Au2Nb (space group P6/mmm, No. 191) by WC → density of states within about 0.2 eV of the Fermi level 0.315 states/eV per atom, mean Fermi velocity 6.073 10⁵ m/s
AuF6K2Na (space group Fm-3m, No. 225) by WC (remark: doubtful: a missing or small moment may come from starting with too little spin, or none) → density of states within about 0.2 eV of the Fermi level 0.895 states/eV per atom
N2TaV (space group Pmn2_1, No. 31) by HSE12s+SOC → density of states within about 0.2 eV of the Fermi level 0.216 states/eV per atom
AgAl4Pt2Rh (space group P4mm, No. 99) by optB86b-vdW → density of states within about 0.2 eV of the Fermi level 0.351 states/eV per atom